First-principles data

Cu5PtCl12 in C2/m by r²SCAN+U+rVV10 => opposite-spin valence band edge below the VBM 0.13 eV, energy of the other spin channel's band edge above the conduction band minimum 0.61 eV
V5O12 in C2 by r²SCAN+U => opposite-spin valence band edge below the VBM 1.39 eV, energy of the other spin channel's band edge above the conduction band minimum 0.05 eV
Ce4MgTi3O12 in P-1 by r²SCAN+U => opposite-spin valence band edge below the VBM 3.10 eV, energy of the other spin channel's band edge above the conduction band minimum 0.16 eV
CaCrF6 in R-3 by r²SCAN+U => opposite-spin valence band edge below the VBM 1.61 eV, energy of the other spin channel's band edge above the conduction band minimum 1.54 eV
Fr2SbF8 in C2/m by r²SCAN => opposite-spin valence band edge below the VBM 0.31 eV, energy of the other spin channel's band edge above the conduction band minimum 2.35 eV
Mg30CoHfO32 in P4/mmm by r²SCAN+U => opposite-spin valence band edge below the VBM 1.79 eV, energy of the other spin channel's band edge above the conduction band minimum 0.07 eV
EuThF6 in Cmme by r²SCAN => opposite-spin valence band edge below the VBM 6.40 eV, energy of the other spin channel's band edge above the conduction band minimum 0.00 eV
RbNa2CeCl6 in R3 by r²SCAN+U => opposite-spin valence band edge below the VBM 2.04 eV, energy of the other spin channel's band edge above the conduction band minimum 0.84 eV
LiTl2Pu3O12 in C2/m by r²SCAN+U => opposite-spin valence band edge below the VBM 0.07 eV, energy of the other spin channel's band edge above the conduction band minimum 0.10 eV
Mg2MnF6 in P42/mnm by r²SCAN+U => opposite-spin valence band edge below the VBM 2.87 eV, energy of the other spin channel's band edge above the conduction band minimum 0.49 eV
Cs2PaBr2Cl4 in C2/m by r²SCAN+rVV10 => opposite-spin valence band edge below the VBM 2.75 eV, energy of the other spin channel's band edge above the conduction band minimum 0.43 eV
(NH4)2VOF4 in Pna21 by r²SCAN+U+rVV10 => opposite-spin valence band edge below the VBM 2.47 eV, energy of the other spin channel's band edge above the conduction band minimum 0.75 eV